Task: estimate the PBEsol+SOC result for Co3Ru (space group P-6m2).
Answer: magnetization M 1.0 μ_B/atom

Q: What does PBEsol give for the (100) surface of Co4Pt3 (space group I4/mmm) (6.6 Å film)?
A: The surface energy σ is 2.4 J/m2.

Task: estimate the SCAN0 result for AgSc5Se4S4 (space group Imm2).
Answer: calculated E_gap 3.2 eV

Task: estimate the PET-OMat-S (machine-learned potential) result for Cr5W (space group C2/m).
Answer: bulk elastic modulus 226 GPa

Task: estimate the PET-OMat-S (machine-learned potential) result for the (100) surface plane of Zn2Au2Sr (space group P4/nmm) (4.5 Å thick layer).
Answer: surface energy σ 0.6 J/m2

Q: What does DD-r²SCANH give for a neutral Se vacancy in AuGaSe2 (space group P42/m) (32-atom cell)?
A: The calculated maximum bandgap in the neighbourhood of the Fermi energy is 3.280 eV and the calculated highest occupied to lowest unoccupied eigenvalue gap is 3.280 eV.

Q: What does HSE06 give for a N-on-O substitution (6-fold site) in IrMgNa2O4 (space group P2/m) (4.17% N doping)?
A: The total magnetic moment per cell is 7 μ_B and the max. atomic spin moment m_s is 0.752 μ_B.

Q: What does PBEsol give for the (100) surface of MoCr3Rh4 (space group I4/mmm) (7.5 Å film) (remark: not the ground state; doubtful)?
A: The surface energy σ is 3.0 J/m2.

Q: What does PBEsol give for a film, in (100) orientation, of Ag3Pd (~12 Å thick ({0001} of the parent hexagonal lattice), outermost Ag replaced by Zn)?
A: The WF is 4.6 eV.

Task: estimate the r2SCAN result for Y3BiMo4N12 (space group C2).
Answer: D_calc 5.651 g/cc, mean nearest-neighbour (NN) spacing 1.920 Å, a 11.03 Å, b-axis length 9.418 Å, c-axis length 6.196 Å and conventional unit-cell parameter β 110.3 deg

Task: estimate the r2SCAN result for a neutral Pt-on-Cu antisite (site 1 of 6) in Cu3Pt2 (space group Pm) (30-atom simulation cell).
Answer: mean outward relaxation of the nearest neighbours around the defect 0.036 Å and largest host-atom relaxation distance 0.075 Å

Q: What does rMGGAC give for Sr2Hg4In2BiSb (space group Cm)?
A: The average DOS within approximately ±0.4 eV of the Fermi level is 0.254 states/eV per atom.

Q: What does PBEsol give for the (110) surface plane of PdMnNb2 (space group P4/mmm) (8.1 Å thick layer)?
A: The surface energy σ is 2.3 J/m2.

Q: What does PET-OMat-S (machine-learned potential) give for La4Zn3Ga (space group R-3m)?
A: The bulk elastic modulus is 45 GPa.

Task: estimate the HSE06 result for the (110) surface plane of SnHgCu2S4 (space group Pmn21) (10.1 Å thick layer) (remark: doubtful: it includes the strain energy of another functional's geometry).
Answer: surface energy σ 0.2 J/m2

Q: What does HSE12 give for a sheet of Bi5SbSe3Te6 (space group Cm) (2 layers) (remark: doubtful)?
A: The electron affinity is 4.7 eV.

Task: estimate the PBEsol+DMFT result for ZrCoGe (space group Pnma).
Answer: largest screened d-shell local moment in the paramagnetic phase 0.228 μ_B, max. instantaneous d moment 1.435 μ_B and quasi-particle mass in units of the bare band mass 1.292

Q: What does BEEF-vdW give for the (100) surface plane of Zn2BaSi2 (space group I4/mmm) (4.4 Å thick layer)?
A: The surface energy σ is 0.8 J/m2.

Q: What does PBEsol+DMFT give for a (110) film of Ti3V (about 11 Å thick, with Zr for the outermost Ti)?
A: The largest screened d-shell local moment in the paramagnetic phase is 0.420 μ_B, the max. instantaneous d moment is 2.001 μ_B and the quasi-particle mass in units of the bare band mass is 1.270.

Task: estimate the PET-OMAD-S (machine-learned potential) result for a Cl-on-Se substitution (site 3 of 3) in Cd3MgSe3Te (space group P3m1) (1 out of 12).
Answer: energy of substitution 0.1 eV

Task: estimate the MGGAC result for a Bi-on-Ge substitution in Cu2GeTe3 (copper germanium telluride) (space group Cc) (1 out of 6).
Answer: average DOS within approximately ±0.4 eV of the Fermi level 0.255 states/eV per atom

Q: What does LDA give for a sheet of Hf2TaSe3Te3 (space group Cm) (2 layers)?
A: The average DOS within approximately ±0.2 eV of the Fermi level is 0.410 states/eV per atom.

Q: What does r2SCAN give for a Mo-on-Rh substitution (4-fold site) in Rh5MnSe8 (space group I-4m2) (1 out of 10) (remark: doubtful)?
A: The average DOS within approximately ±0.4 eV of the Fermi level is 0.343 states/eV per atom, the spin polarization around the Fermi energy is -8.42 %, the total magnetic moment per cell is 3.673 μ_B and the max. atomic spin moment m_s is 4.142 μ_B.

Q: What does SevenNet-l3i5 (machine-learned potential) give for Rh2MnTi (space group P4/mmm)?
A: The C44 is 59.43 GPa, the VRH Poisson's ratio is 0.409, the longitudinal sound velocity v_l (polycrystalline) is 5.652 km s⁻¹, the shear sound speed (polycrystalline) is 2.218 km s⁻¹ and the Debye temperature from elastic constants is 305.8 K.

Q: What does r2SCAN give for Sc4CSe3 (space group Cmmm)?
A: The average DOS within approximately ±0.4 eV of the Fermi level is 0.349 states/eV per atom.

Task: estimate the r²SCAN-L result for a neutral Mo-on-Hf antisite in HfMoSb4 (space group Cm) (48-atom cell, from the pure elements) (remark: doubtful: it includes the strain energy of another functional's geometry).
Answer: formation energy 1.6 eV

Q: What does LDA give for the (110) surface of Hf2NiAg3 (space group P4mm) (9.7 Å film)?
A: The WF is 4.7 eV.

Task: estimate the LDA result for Fe2Zr2Sc2SiGe3 (space group Cm) (remark: doubtful: it includes the strain energy of another functional's geometry).
Answer: alloy formation enthalpy from the C2/m parent compounds ScZrFeGe2 and ScZrFeSi2 -18.59 meV atom⁻¹

Q: What does TM give for a neutral Ag-on-Au antisite in Ag2Au (space group I41/amd) (24-atom simulation cell)?
A: The average DOS within approximately ±0.4 eV of the Fermi level is 0.304 states/eV per atom.

Q: What does r2SCAN give for the (001) surface plane of Nb2TiSi6 (space group C222) (6.6 Å thick layer)?
A: The calculated E_gap is 0.0 eV.

Task: estimate the r2SCAN result for the (110) surface of Sr2AgZn (space group P4/mmm) (5.4 Å film).
Answer: surface energy σ 0.5 J/m2

Q: What does r2SCAN give for the (11-20) surface of Ba2AuCu (space group R3m) (11.4 Å film)?
A: The mean nearest-neighbour (NN) spacing is 2.951 Å, the slab thickness between the outermost nuclei is 9.184 Å and the separation of the closest pair of atoms is 2.593 Å.